| compound | space group | theory | formation energy [eV/atom] | measured |
|---|---|---|---|---|
| ZrIn₂Se₂ | P-3m1 | r²SCAN+rVV10 | -0.83 | - |
| AgIrPr₂ | P2₁/m | r2SCAN meta-GGA | -0.52 | - |
| ScTl₂Cs₆Te₄F₂₃ | P2/m | r²SCAN+rVV10 | -2.64 | - |
| In₂Te₃O₉ | P6₃/m | DFT (PBEsol) | -1.24 | - |
| RbScAl4CTeSe5 | Cm | r²SCAN+rVV10 | -1.07 | - |
| Ni₂Co₂N | Pmma | r2SCAN meta-GGA | 0.08 | - |
| Al2Te2Se | Pm | r²SCAN+rVV10 | -0.65 | - |
| Pd13Be11Ga2 | P4/mmm | r2SCAN meta-GGA | -0.57 | - |
| Ti2CO | I41/amd | r2SCAN meta-GGA | -1.92 | - |
| Co3Rh2Pd4 | C2/m | r2SCAN meta-GGA | 0.04 | - |
| PbTc₂Mo₇ | Cmcm | DFT (PBEsol) | 0.07 | - |
| Zn₇Cu₂Mg₁₂ | P-3 | r2SCAN meta-GGA | -0.05 | - |
| Sr₂Si₅N₈ | Pmn2₁ | r²SCAN+rVV10 | -1.46 | - |
| V₁₁BiSr₁₈O₄₈ | Cm | r2SCAN meta-GGA | -3.02 | - |
| HfLuN₂ | I4₁/amd | r2SCAN meta-GGA | -2.00 | - |
| Ruddlesden-Popper Fe₂Sr₃O₆ | - | r2SCAN meta-GGA | -2.52 | formation enthalpy = -684.6 kcal/mol (298 K) |
| HgK₂As₆O₁₅ | P3 | r²SCAN+rVV10 | -1.37 | - |
| SnZn₂GeN₄ | Pmn2₁ | r2SCAN meta-GGA | -0.20 | - |
| NbTaHfC₃ | C2/m | r2SCAN meta-GGA | -0.83 | - |
| BeZnS₂ | Pca2₁ | HSE06 hybrid DFT | -1.07 | - |
| Ir₂Ru₆Pr₃CsSi₆As₂ | P-4m2 | r2SCAN meta-GGA | -0.89 | - |
| Nb₂Sn₂O₇ | C2/c | r²SCAN+rVV10 | -2.41 | - |
| KPtP | Pnma | DFT (PBEsol) | -0.50 | - |
| SnZnLiSbO₆ | Pnn2 | r²SCAN+rVV10 | -1.85 | - |